At the RPA@r2SCAN level, Hg₄PoTe₃ in Pm3̄m shows an enthalpy of mixing ΔH_mix from the Fm3̄m end members HgPo and HgTe of 16.35 meV/atom.